DFT results

Formula; System; Theory; Remark; Result
bare non-crystalline InGaZnO₄; "C atom (bonded to 3 H and N; one of 4 alike) of intact adsorbed SiMe2(NMe2)2, coverage = 0.86/nm2"; HSE06 ΔSCF on r2SCAN+rVV10 geometries; "its lab check passed, but had no case like this; one small patch, and a learned potential made the glass"; C 1s core-level binding energy (CLBE, from the surface's pre-adsorption vacuum level, aligned to one measured peak) 292.03 eV
surface reaction MoO(C₆H₆)_ads → Mo(C₆H₆)_ads + O_ads on single-crystal Mo(321); -; r2SCAN+rVV10//rev-vdW-DF2; "the same calculation in rev-vdW-DF2 missed its lab check; only an estimate, as no saddle converged"; ETS − EIS, with the adsorbed reactant as initial state 0.79 eV
amorphous mixed oxide of indium, gallium and zinc in the atomic proportions 1:3:2; Ga atom (bonded to 4 O at 1.84 to 1.91 Å), quenched structure 3, no defects; HSE06 on r2SCAN geometries; "such values missed their lab check; a learned potential made the glass"; ⁷¹Ga C_Q 9.0 MHz
bixbyite In₂O₃; point defect Mn(In), charge 0, spin 2, on the In site with 6 O at a mean 2.19 Å, about C2 symmetry, nucleus: In with 6 O at 2.16 to 2.24 Å, 3.75 Å from the atom with the most spin, mean of 2 alike; HSE06 hybrid DFT; the isotropic part lacks core polarization; "¹¹⁵In HFC tensor principal value closest to zero 10.0 MHz; principal ¹¹⁵In hyperfine coupling constant of intermediate magnitude 10.0 MHz; largest-magnitude principal value of the ¹¹⁵In hyperfine tensor 11.6 MHz"